Simulation summary

compound, symmetry, functional, result
vacancy-ordered double perovskite Br6PtRb2, -, r2SCAN+rVV10, average volume per atom 30.8 Å³/atom
Au5Ba6Bi, "Immm, #71", r2SCAN, spectral width of the hyperbolic regime 0.00 eV; absorptive part ε2 of the interband dielectric function averaged from 800 to 2500 nm 19
Ag2BaF2S2Sr, "P4mm, #99", r2SCAN, mean Bader charge on silver atoms 0.30 e; mean Bader charge on barium atoms 1.59 e; mean Bader charge on strontium atoms 1.65 e; mean Bader charge on sulfur atoms -1.07 e; mean Bader charge on fluorine atoms -0.86 e
AsBi2Sb, "R3m, #160", r2SCAN+rVV10, theoretical band gap 0.00 eV
AlAuPd6, "P4/mmm, #123", r2SCAN, "abs. cross section per particle volume (small sphere in water, 400–700 nm) 20 μm²/μm³; abs. cross section per particle volume (small sphere in water, 700–1350 nm) 4.4 μm²/μm³"
Ga4Ni3Rh, "R3, #146", r2SCAN, formation enthalpy -0.45 eV/atom
Ir2MoRh6, "C2/m, #12", r2SCAN, "abs. cross section per particle volume (small sphere in water, 400–700 nm) 6.7 μm²/μm³; abs. cross section per particle volume (small sphere in water, 700–1350 nm) 1.7 μm²/μm³"
Ir6VW, "P4/mmm, #123", r2SCAN, ⟨V_Bader⟩(V) 8.6 Å3; ⟨V_Bader⟩(W) 11.8 Å3; ⟨V_Bader⟩(Ir) 15.5 Å3